| Compound | Symmetry | System | Method | Result |
|---|---|---|---|---|
| GaAlS3 | C2/m | - | RPBE | conduction-band effective mass 0.17 m0 |
| GaAlP2 | P3m1 | (11-20) surface, 9.6 Å film | PET-OMAD-S+D3(BJ) (machine-learned potential) | specific surface energy 1.2 J/m2 |